rev-vdW-DF2//r2SCAN+rVV10 run on AlCl3 on GaN(0001) carrying Cl at a 3:4 ratio to the top Ga atoms, 0.95 intact molecules per nm² (remark: not checked against measurements; the slab has an unscreened polarization field) finished: E_ads (vs. ½ Al2Cl6) = 0.14 eV
rev-vdW-DF2 run on atomic O on the Si-terminated MnP-type RhSi(011) surface, axes b < a < c, 1.3 O atoms/nm², most stable site (remark: this method missed its lab check on pure metals) finished: energy change on adsorbing one oxygen atom from gaseous H2O, leaving H2 in the gas phase (negative if energy is released) = 0.11 eV